Calculated properties

CuGaS2 in F-43m, #216 | BEEF-vdW | density of states within about 0.4 eV of the Fermi energy 0.253 states/eV per atom
C14 TaCo2 | r2SCAN meta-GGA | density of states within about 0.4 eV of the Fermi energy 1.336 states/eV per atom
Ba2Cu2BiAs in P-6m2, #187, at a pressure of 1 GPa | DFT (PBEsol) | density of states within about 0.4 eV of the Fermi energy 0.240 states/eV per atom
CdPbAs2 in Ama2, #40, cell parameters taken from CdSnAs2 | HSE06 hybrid DFT | density of states within about 0.4 eV of the Fermi energy 0.078 states/eV per atom
W3VS6Se2 in P3m1, #156 | DFT (PBEsol) | density of states within about 0.4 eV of the Fermi energy 0.145 states/eV per atom | spin polarization near the Fermi level -22.07 % | maximum site-projected spin moment 1.012 μ_B
ZnCuAl4O8 in F-43m, #216, at a pressure of 8 GPa | SCAN | density of states within about 0.4 eV of the Fermi energy 0.220 states/eV per atom | spin polarization near the Fermi level -98.45 % | maximum site-projected spin moment 0.656 μ_B
Ta4MoSSe9 in R3m, #160, (0001) in-plane biaxial strain of +2.4% | r2SCAN meta-GGA | density of states within about 0.4 eV of the Fermi energy 0.536 states/eV per atom
Co6Sn5Al in Cmmm, on the lattice of Co6Ga5Al | HSE06 hybrid DFT | density of states within about 0.4 eV of the Fermi energy 0.555 states/eV per atom
YZnPb in P63/mmc, #194 | r2SCAN meta-GGA | density of states within about 0.4 eV of the Fermi energy 0.169 states/eV per atom
Nb2CoIrNi8 in P-4m2, #115 | r2SCAN meta-GGA (remark: doubtful: two programs disagree under PBEsol) | density of states within about 0.4 eV of the Fermi energy 0.759 states/eV per atom
TaWS2Te2 in P3m1, #156, (0001) in-plane biaxial strain of -3.6% | rev-vdW-DF2 (remark: doubtful: the average over energy may be far from the value at the Fermi level itself, and can even change the other way) | density of states within about 0.4 eV of the Fermi energy 0.499 states/eV per atom
SrCa2CuSi2O8 in P-3m1, #164 | r2SCAN meta-GGA | density of states within about 0.4 eV of the Fermi energy 0.182 states/eV per atom | spin polarization near the Fermi level -100 % | maximum site-projected spin moment 0.731 μ_B
Ta4CrFe3 in I4/mmm, #139 | r2SCAN meta-GGA | density of states within about 0.4 eV of the Fermi energy 0.660 states/eV per atom | spin polarization near the Fermi level 48.34 % | maximum site-projected spin moment 1.448 μ_B
WTiSn2S8 in C2/m | WC | density of states within about 0.4 eV of the Fermi energy 0.427 states/eV per atom
Sc4BiSe3 in Fmmm, #69 | HSEsol | density of states within about 0.4 eV of the Fermi energy 0.447 states/eV per atom
Au9CuAg2 in Cmmm, at 4 GPa | DFT (PBEsol) | density of states within about 0.4 eV of the Fermi energy 0.269 states/eV per atom
Hf6PbAs2 in P3, on the lattice of Hf6GeAs2 | DFT (PBEsol) | density of states within about 0.4 eV of the Fermi energy 0.462 states/eV per atom
CuGa2Te4 in Aem2 | r2SCAN meta-GGA | density of states within about 0.4 eV of the Fermi energy 0.448 states/eV per atom | total-energy difference E − E(ordered I-42m) 6.163 meV per atom
MgNi2Te3 in P6322, #182, (0001) in-plane biaxial strain of -0.8% | HISS | density of states within about 0.4 eV of the Fermi energy 0.389 states/eV per atom | E(ε) − E(0) 0.979 meV per atom | average in-plane stress (σxx + σyy)/2 (tensile > 0) -0.927 GPa
Y5TiZn6 in Immm, #71 | r2SCAN+D3(BJ) | density of states within about 0.4 eV of the Fermi energy 0.785 states/eV per atom
CsUTiTe5 in Pmma, #51, (001) in-plane biaxial strain of +0.8% | HSE06 hybrid DFT | density of states within about 0.4 eV of the Fermi energy 0.293 states/eV per atom | spin polarization near the Fermi level 18.84 % | maximum site-projected spin moment 2.087 μ_B
Zr5Al3 in I4/mcm, #140, -1.5% strain applied along the [001] axis | BEEF-vdW (remark: doubtful: the average over energy may be far from the value at the Fermi level itself, and can even change the other way) | density of states within about 0.4 eV of the Fermi energy 1.114 states/eV per atom
Ag4SnSiS6 in Cm, #8 | WC | density of states within about 0.4 eV of the Fermi energy 0.111 states/eV per atom
spinel CuCr2S4, I41/amd symmetry prior to optimization | SCAN | density of states within about 0.4 eV of the Fermi energy 0.329 states/eV per atom | maximum site-projected spin moment 2.850 μ_B
ReMo3S2Se4Te2 in P3m1 | DFT (PBEsol) | density of states within about 0.4 eV of the Fermi energy 0.238 states/eV per atom
Hg6Se5Te in P-3m1, #164 | DFT (PBEsol) (remark: doubtful) | density of states within about 0.4 eV of the Fermi energy 0.396 states/eV per atom
Pd9AuSn2 in P-3m1, #164 | HSE06 hybrid DFT | density of states within about 0.4 eV of the Fermi energy 0.326 states/eV per atom
Ir12FeCo2 in I4/m, #87 | r2SCAN meta-GGA | density of states within about 0.4 eV of the Fermi energy 0.879 states/eV per atom | spin polarization near the Fermi level -8.51 % | maximum site-projected spin moment 3.194 μ_B
Ba3Nb2TiO9 in P-3m1 | vdW-DF-cx | density of states within about 0.4 eV of the Fermi energy 0.236 states/eV per atom
Nb2VMn3 in P63/mmc, #194, 120° spin structure | rVV10 (remark: doubtful) | density of states within about 0.4 eV of the Fermi energy 1.530 states/eV per atom | maximum site-projected spin moment 0.000 μ_B | relative total energy (ferromagnetic start = 0) 5.656 meV per Mn atom
W2Se in C2/m | GFN1-xTB (tight binding) | density of states within about 0.4 eV of the Fermi energy 0.548 states/eV per atom
Ge2Si3C2 in R3m, #160, at a pressure of 1.5 GPa | DFT-LDA | density of states within about 0.4 eV of the Fermi energy 0.150 states/eV per atom